Calculated properties

HISS predicts that O vacancy with added H near the amorphous Al<sub>2</sub>O<sub>3</sub>/amorphous InGaZn<sub>4</sub>O<sub>7</sub> interface (within non-crystalline Al<sub>2</sub>O<sub>3</sub>, 1.9 Å from interface no. 1) (remark: one site in one model; one charge is only metastable; the passivant doesn't stay bonded at the defect; the same calculation in HSE06 missed its lab check) has an E<sub>t</sub> − E<sub>v</sub> (+3/+1), a-InGaZn<sub>4</sub>O<sub>7</sub> of 3.50 eV.
HSE gives a single vacancy in diamond cubic Si (Fd-3m) (spin magnetic moments of 1 and 0 μB in charge states +1 and 0, respectively) (remark: the spin is unsure; a lower electronic state was found; may be wrong, to judge by measurements; from an extrapolated curve; such barriers missed their lab check, and real ones can be far lower) a classical e⁻ capture barrier (CCD curve crossing, q<sub>initial</sub> = +1) of 0.21 eV, an E<sub>b</sub> (Marcus), electron capture, q = +1 of 0.15 eV, a classical barrier for hole capture at charge state 0 (configuration-coordinate diagram) of 0.04 eV and a nonradiative hole capture barrier in the Marcus approximation, charge state 0 before capture of 0.05 eV.
a collision-limit estimate on ωB97M(2)//PBE0-D3(BJ) predicts that the gas-phase reaction Ca(NEt2)2 → Ca(NEt2) + NEt2 (remark: not checked against measurements) has a maximum possible log10 k∞ at 200 °C, k∞ in s⁻¹ of -11.1, a maximum possible log10 k∞ at 300 °C, k∞ in s⁻¹ of -5.8 and a maximum possible log10 k∞ at 400 °C, k∞ in s⁻¹ of -2.1.
ωB97M-V/SMD//B3LYP-D4 with 12 explicit outer waters plus a DLPNO-CCSD(T) correction found without them predicts that the coupled transfer of 2 e⁻ and 2 H⁺ to the [Pd(OH)<sub>5</sub>(H<sub>2</sub>O)]⁻ anion in water to form [Pd(OH)<sub>3</sub>(H<sub>2</sub>O)]⁻ plus 2 H<sub>2</sub>O (remark: the method's mean absolute error on like measurements is 0.09 V) has an E° vs SHE of 1.43 V.